Simulation summary

InGaZnO4 quenched into the amorphous state at 270 K ps⁻¹, Zn atom (bonded to 4 O; 3.35 Å from the defect) at interstitial H (charge -1; as a hydroxyl; nearest metals Zn at 2.5 Å, Ga at 2.6 Å, Zn at 2.6 Å, Ga at 2.8 Å and In at 2.8 Å) by DFT (r2SCAN) (remark: not checked against measurements; a learned potential made the glass; it may ionize in a larger cell; metals trap two of the electrons, and in HSE06 such forms are almost never as stable as charge +1; without the cell's charged background, about 0.2 eV higher per unit of positive charge; with the core hole its sign may differ) -> Zn 1s XPS binding energy shift (initial-state approximation) referenced to the mean of all Zn sites in the defect-free film -0.23 eV, Zn 1s BE shift (initial state only, same atom, defective minus pristine) 0.20 eV